r²SCAN run on B2CaMgO5 in P2_1/c, monoclinic, gap: HSE06, wavelength: 589, thickness: 500 finished: calculated EP at the smallest direct gap = 0.33 eV
r²SCAN run on HfNiP in Pnma, orthorhombic finished: width of the photon-energy range with indefinite permittivity = 0.00 eV, C* value in CIELAB colour space = 5, L* value = 75, color coordinate a* = 2, b* (yellowness/blueness) = 5, lowest principal plasma energy = 2.35 eV
r²SCAN run on Cu6Fe2S12Si3Zn in I-4, tetragonal (remark: without scattering by spins) finished: κph,a (300 K, r2SCAN BTE) = 5.67 W/mK, lattice thermal conductivity along the b axis at 300 K (BTE, r2SCAN) = 5.67 W/mK, c-axis κ_lat at 300 K from first-principles Boltzmann transport (r²SCAN) = 5.83 W/mK, κL (avg., isotopically pure, 300 K, r2SCAN-BTE) = 5.75 W/mK, maximum directional lattice thermal conductivity at 300 K from the Boltzmann transport equation with r2SCAN = 5.83 W/mK
DD-RSH-CAM with spin-orbit coupling run on Mg2O6SbSc in R3, rhombohedral finished: calculated energy band gap = 7.28 eV
derived from AMSET without the carriers' screening of phonons (r2SCAN's bands fitted to HSE06's, with spin-orbit coupling), and from the phonons' Boltzmann equation (r2SCAN) run on Sr3Rh(CN)3 in P63/m finished: figure of merit zT at 600 K and optimal hole doping, with κl scaled from its 300 K value = 0.16
PBEsol run on La4CoSn in C2/m, (110) surface, no spin finished: E_surf = 0.72 J m⁻²
PBEsol run on HgSb2 in P-3m1, trigonal finished: smallest principal value of the phonon-limited resistivity tensor at 300 K with spin-orbit coupling (SOC) = 21.15 μΩ-cm, anisotropy of the resistivity tensor (largest/smallest eigenvalue) with spin-orbit effects = 1.12, phonon-limited resistivity at 77 K from the Ziman formula, including spin-orbit coupling = 5.06 μΩ-cm, phonon-limited temperature coefficient of resistivity α (300 K, SOC included) = 0.341 % per K, Drude momentum relaxation time at T = 300 K including spin–orbit interaction = 6.3 fs, plasma frequency (PBEsol+SOC) = 5.84 eV
r2SCAN+U run on CuI2O6 in P2_1, monoclinic finished: K0 = 37 GPa
G0W0 with spin-orbit coupling run on beta-Mo2O8Zr finished: calculated energy band gap = 4.79 eV
MPB, on r2SCAN with the gap of HSE06 run on Al2SiTe in I-42d, tetragonal finished: minimum center-to-center spacing of two waveguides at a wavelength of 1310 nm = 988 nm
r²SCAN run on Hf3Si in P4_2/n, tetragonal finished: net spin moment = 0.00 μB per atom
derived from AMSET without the carriers' screening of phonons (r2SCAN's bands fitted to HSE06's, with spin-orbit coupling), and from the phonons' Boltzmann equation (r2SCAN) run on CuCd2GaTe4 in I-42m finished: figure of merit zT at 600 K and optimal hole doping, with κl scaled from its 300 K value = 0.387
strained cells' stresses (r2SCAN+rVV10) run on Ga2SeTe2 in Cc, monoclinic finished: longitudinal elastic stiffness given to AMSET = 56 GPa
r²SCAN run on Se4SiZn2 in I-42m, tetragonal finished: net spin moment = 0.00 μB per atom
r²SCAN run on TiIrGe in Pnma finished: relative spread of the superconducting gap Δk across the Fermi surface in r2SCAN = 24 %, ξ_clean (r²SCAN) = 17 nm, intrinsic London penetration depth calculated with r²SCAN = 105 nm, r2SCAN-calculated λ × mean-squared phonon energy = 281 meV²
MPB, on r2SCAN with the gap of HSE06 run on Ga2InN3 in Cmc2_1, orthorhombic finished: minimum center-to-center spacing of two waveguides at a wavelength of 1550 nm = 1795 nm